K2InBiBr6 (space group R3); DFT-PBEsol; elastic Debye temperature 110.1 K